Computed values

β-Si₃N₄, Ta dopant on a Si site, lowest-energy configuration for each charge state by HSE06 (remark: the supercell may bias an open shell's anisotropy; not checked against measurements) → hydrostatic strain-induced shift in formation energy for charge state q = 0 at ΔV/V = -1.5% 252 meV, hydrostatic strain-induced shift in formation energy for charge state q = 0 at ΔV/V = +1.5% -249 meV, E_form(ε_biax = -2%) − E_form(ε_biax = 0), (001) plane, q = 0 353 meV, E_form(ε_biax = +2%) − E_form(ε_biax = 0), (001) plane, q = 0 -378 meV, E_form(ε = -1%) − E_form(ε = 0), uniaxial σ ∥ [100], q = 0, lowest-energy orientation -9 meV, E_form(ε = +1%) − E_form(ε = 0), uniaxial σ ∥ [100], q = 0, lowest-energy orientation -116 meV
α-Al₂O₃ (R3̄c), N–N defect pair (N_{O}–N_{O}), lowest-energy configuration for each charge state by HSE06 (remark: the supercell may bias an open shell's anisotropy; not checked against measurements) → E_f(strained) − E_f(unstrained) for q = +1 at E_F = E_VBM, hydrostatic ΔV/V_0 = -1.5% 133 meV, E_f(strained) − E_f(unstrained) for q = +1 at E_F = E_VBM, hydrostatic ΔV/V_0 = +1.5% -135 meV, formation enthalpy change of the defect in charge state +1 with -2% equibiaxial strain in the (001) plane, Fermi energy at the valence-band edge 378 meV, formation enthalpy change of the defect in charge state +1 with +2% equibiaxial strain in the (001) plane, Fermi energy at the valence-band edge -207 meV, strain-induced shift in formation energy for the lowest-energy defect orientation, uniaxial stress along [100], -1% strain, q = +1, E_F = E_VBM 46 meV, strain-induced shift in formation energy for the lowest-energy defect orientation, uniaxial stress along [100], +1% strain, q = +1, E_F = E_VBM -50 meV
ferroelectric orthorhombic HfO₂, F–vacancy defect pair (F_{O}–V_{O}), lowest-energy configuration for each charge state by HSE06 (remark: the supercell may bias an open shell's anisotropy; not checked against measurements) → hydrostatic strain-induced shift in formation energy for charge state q = 0 at ΔV/V = -1.5% -18 meV, hydrostatic strain-induced shift in formation energy for charge state q = 0 at ΔV/V = +1.5% 12 meV, E_form(ε_biax = -2%) − E_form(ε_biax = 0), (001) plane, q = 0 -55 meV, E_form(ε_biax = +2%) − E_form(ε_biax = 0), (001) plane, q = 0 0 meV, formation energy relative to the unstrained crystal at -1% strain under [100] uniaxial stress, defect charge 0 -14 meV, formation energy relative to the unstrained crystal at +1% strain under [100] uniaxial stress, defect charge 0 8 meV
HfZrO4 (Pc), Ag on Hf's site, an ordered alloy, in its lowest form at each charge by HSE06 (remark: the supercell may bias an open shell's anisotropy; not checked against measurements) → E_f(strained) − E_f(unstrained) for q = -2 at E_F = E_VBM, hydrostatic ΔV/V_0 = -1.5% 127 meV, E_f(strained) − E_f(unstrained) for q = -2 at E_F = E_VBM, hydrostatic ΔV/V_0 = +1.5% -124 meV, formation enthalpy change of the defect in charge state -2 with -2% equibiaxial strain in the (001) plane, Fermi energy at the valence-band edge 69 meV, formation enthalpy change of the defect in charge state -2 with +2% equibiaxial strain in the (001) plane, Fermi energy at the valence-band edge -121 meV, formation energy relative to the unstrained crystal at -1% strain under [100] uniaxial stress, charge -2, Fermi energy at the valence band edge -11 meV, formation energy relative to the unstrained crystal at +1% strain under [100] uniaxial stress, charge -2, Fermi energy at the valence band edge 5 meV
AlN, Ge dopant on an Al site, lowest-energy configuration for each charge state by HSE06 (remark: not checked against measurements) → E_f(strained) − E_f(unstrained) for q = +1 at E_F = E_VBM, hydrostatic ΔV/V_0 = -1.5% 13 meV, E_f(strained) − E_f(unstrained) for q = +1 at E_F = E_VBM, hydrostatic ΔV/V_0 = +1.5% -11 meV, formation enthalpy change of the defect in charge state +1 with -2% equibiaxial strain in the (001) plane, Fermi energy at the valence-band edge -173 meV, formation enthalpy change of the defect in charge state +1 with +2% equibiaxial strain in the (001) plane, Fermi energy at the valence-band edge 191 meV, formation energy relative to the unstrained crystal at -1% strain under [100] uniaxial stress, charge +1, Fermi energy at the valence band edge -36 meV, formation energy relative to the unstrained crystal at +1% strain under [100] uniaxial stress, charge +1, Fermi energy at the valence band edge 36 meV
Si, B–Sb defect pair (B_{Si}–Sb_{Si}), lowest-energy configuration for each charge state by HSE06 → hydrostatic strain-induced shift in formation energy for charge state q = 0 at ΔV/V = -1.5% -57 meV, hydrostatic strain-induced shift in formation energy for charge state q = 0 at ΔV/V = +1.5% 54 meV, ΔE_f at -2% biaxial strain in the (001) plane, lowest-energy defect orientation, q = 0 -96 meV, ΔE_f at +2% biaxial strain in the (001) plane, lowest-energy defect orientation, q = 0 88 meV, E_form(ε = -1%) − E_form(ε = 0), uniaxial σ ∥ [110], q = 0, lowest-energy orientation -27 meV, E_form(ε = +1%) − E_form(ε = 0), uniaxial σ ∥ [110], q = 0, lowest-energy orientation 16 meV
InGaZnO4 (P2/m), Se on O's site, with its cations ordered, in its lowest form at each charge by HSE06 (remark: not checked against measurements) → E_f(strained) − E_f(unstrained) for q = +2 at E_F = E_VBM, hydrostatic ΔV/V_0 = -1.5% 378 meV, E_f(strained) − E_f(unstrained) for q = +2 at E_F = E_VBM, hydrostatic ΔV/V_0 = +1.5% -398 meV, formation enthalpy change of the defect in charge state +2 with -2% equibiaxial strain in the (001) plane, Fermi energy at the valence-band edge -127 meV, formation enthalpy change of the defect in charge state +2 with +2% equibiaxial strain in the (001) plane, Fermi energy at the valence-band edge -40 meV, formation energy relative to the unstrained crystal at -1% strain under [100] uniaxial stress, charge +2, Fermi energy at the valence band edge 1 meV, formation energy relative to the unstrained crystal at +1% strain under [100] uniaxial stress, charge +2, Fermi energy at the valence band edge -6 meV
3C-SiC, O–vacancy defect pair (O_{C}–V_{C}), lowest-energy configuration for each charge state by HSE06 (remark: not checked against measurements) → E_f(strained) − E_f(unstrained) for q = +1 at E_F = E_VBM, hydrostatic ΔV/V_0 = -1.5% -60 meV, E_f(strained) − E_f(unstrained) for q = +1 at E_F = E_VBM, hydrostatic ΔV/V_0 = +1.5% 48 meV, strain-induced change in formation energy of the defect in charge state +1 with the Fermi level at the valence band maximum, most favourable orientation, (001) biaxial strain of -2% -130 meV, strain-induced change in formation energy of the defect in charge state +1 with the Fermi level at the valence band maximum, most favourable orientation, (001) biaxial strain of +2% 131 meV, strain-induced shift in formation energy for the lowest-energy defect orientation, uniaxial stress along [110], -1% strain, q = +1, E_F = E_VBM -128 meV, strain-induced shift in formation energy for the lowest-energy defect orientation, uniaxial stress along [110], +1% strain, q = +1, E_F = E_VBM -77 meV
zinc-blende SiGe, S dopant on a Si site, chemically ordered alloy, most stable configuration at every charge state by HSE06 (remark: not checked against measurements) → hydrostatic strain-induced shift in formation energy for charge state q = 0 at ΔV/V = -1.5% 31 meV, hydrostatic strain-induced shift in formation energy for charge state q = 0 at ΔV/V = +1.5% -35 meV, E_form(ε_biax = -2%) − E_form(ε_biax = 0), (001) plane, q = 0 6 meV, E_form(ε_biax = +2%) − E_form(ε_biax = 0), (001) plane, q = 0 -103 meV, formation energy relative to the unstrained crystal at -1% strain under [110] uniaxial stress, defect charge 0 2 meV, formation energy relative to the unstrained crystal at +1% strain under [110] uniaxial stress, defect charge 0 -27 meV
B2 NiAl, Co dopant on a Ni site by GGA-PBEsol (remark: not checked against measurements) → ΔE_f at a hydrostatic volume change ΔV/V_0 = -1.5% -14 meV, ΔE_f at a hydrostatic volume change ΔV/V_0 = +1.5% 13 meV, E_f(ε) − E_f(0) for biaxial strain ε = -2% in the (001) plane -8 meV, E_f(ε) − E_f(0) for biaxial strain ε = +2% in the (001) plane 18 meV, change in defect formation energy at -1% strain under uniaxial stress along [100] -1 meV, change in defect formation energy at +1% strain under uniaxial stress along [100] 3 meV
Si2N2O (Cmc21), O on N's site next to a vacancy of Si, in its lowest form at each charge by HSE06 (remark: the supercell may bias an open shell's anisotropy; not checked against measurements) → hydrostatic strain-induced shift in formation energy for charge state q = 0 at ΔV/V = -1.5% -155 meV, hydrostatic strain-induced shift in formation energy for charge state q = 0 at ΔV/V = +1.5% 150 meV, E_form(ε_biax = -2%) − E_form(ε_biax = 0), (001) plane, q = 0 -210 meV, E_form(ε_biax = +2%) − E_form(ε_biax = 0), (001) plane, q = 0 42 meV, formation energy relative to the unstrained crystal at -1% strain under [100] uniaxial stress, defect charge 0 -51 meV, formation energy relative to the unstrained crystal at +1% strain under [100] uniaxial stress, defect charge 0 32 meV
BN (F4̄3m), N-site vacancy, lowest-energy configuration for each charge state by HSE06 (remark: not checked against measurements) → E_f(strained) − E_f(unstrained) for q = +1 at E_F = E_VBM, hydrostatic ΔV/V_0 = -1.5% -36 meV, E_f(strained) − E_f(unstrained) for q = +1 at E_F = E_VBM, hydrostatic ΔV/V_0 = +1.5% 26 meV, strain-induced change in formation energy of the defect in charge state +1 with the Fermi level at the valence band maximum, most favourable orientation, (001) biaxial strain of -2% -7 meV, strain-induced change in formation energy of the defect in charge state +1 with the Fermi level at the valence band maximum, most favourable orientation, (001) biaxial strain of +2% 203 meV, strain-induced shift in formation energy for the lowest-energy defect orientation, uniaxial stress along [110], -1% strain, q = +1, E_F = E_VBM 28 meV, strain-induced shift in formation energy for the lowest-energy defect orientation, uniaxial stress along [110], +1% strain, q = +1, E_F = E_VBM 55 meV
wurtzite ZnO (P63mc), Na on Zn's site next to a vacancy of O, in its lowest form at each charge by HSE06 (remark: not checked against measurements) → E_f(strained) − E_f(unstrained) for q = +1 at E_F = E_VBM, hydrostatic ΔV/V_0 = -1.5% 182 meV, E_f(strained) − E_f(unstrained) for q = +1 at E_F = E_VBM, hydrostatic ΔV/V_0 = +1.5% -190 meV, formation enthalpy change of the defect in charge state +1 with -2% equibiaxial strain in the (001) plane, Fermi energy at the valence-band edge 284 meV, formation enthalpy change of the defect in charge state +1 with +2% equibiaxial strain in the (001) plane, Fermi energy at the valence-band edge -380 meV, strain-induced shift in formation energy for the lowest-energy defect orientation, uniaxial stress along [100], -1% strain, q = +1, E_F = E_VBM 58 meV, strain-induced shift in formation energy for the lowest-energy defect orientation, uniaxial stress along [100], +1% strain, q = +1, E_F = E_VBM -41 meV
beta-Ga2O3 (C2/m), vacancy of Ga next to a vacancy of O, in its lowest form at each charge by HSE06 (remark: the supercell may bias an open shell's anisotropy; not checked against measurements) → hydrostatic strain-induced shift in formation energy for charge state q = 0 at ΔV/V = -1.5% -72 meV, hydrostatic strain-induced shift in formation energy for charge state q = 0 at ΔV/V = +1.5% 51 meV, E_form(ε_biax = -2%) − E_form(ε_biax = 0), (001) plane, q = 0 -316 meV, E_form(ε_biax = +2%) − E_form(ε_biax = 0), (001) plane, q = 0 242 meV, formation energy relative to the unstrained crystal at -1% strain under [100] uniaxial stress, defect charge 0 -29 meV, formation energy relative to the unstrained crystal at +1% strain under [100] uniaxial stress, defect charge 0 26 meV
cubic diamond (C), substitutional Al, lowest-energy configuration for each charge state by HSE06 → hydrostatic strain-induced shift in formation energy for charge state q = 0 at ΔV/V = -1.5% 447 meV, hydrostatic strain-induced shift in formation energy for charge state q = 0 at ΔV/V = +1.5% -438 meV, ΔE_f at -2% biaxial strain in the (001) plane, lowest-energy defect orientation, q = 0 973 meV, ΔE_f at +2% biaxial strain in the (001) plane, lowest-energy defect orientation, q = 0 -1081 meV, E_form(ε = -1%) − E_form(ε = 0), uniaxial σ ∥ [110], q = 0, lowest-energy orientation 211 meV, E_form(ε = +1%) − E_form(ε = 0), uniaxial σ ∥ [110], q = 0, lowest-energy orientation -286 meV
m-ZrO₂, Al–F defect pair (Al_{Zr}–F_{O}), lowest-energy configuration for each charge state by HSE06 (remark: not checked against measurements) → hydrostatic strain-induced shift in formation energy for charge state q = 0 at ΔV/V = -1.5% -59 meV, hydrostatic strain-induced shift in formation energy for charge state q = 0 at ΔV/V = +1.5% 53 meV, E_form(ε_biax = -2%) − E_form(ε_biax = 0), (001) plane, q = 0 -344 meV, E_form(ε_biax = +2%) − E_form(ε_biax = 0), (001) plane, q = 0 188 meV, formation energy relative to the unstrained crystal at -1% strain under [100] uniaxial stress, defect charge 0 -18 meV, formation energy relative to the unstrained crystal at +1% strain under [100] uniaxial stress, defect charge 0 20 meV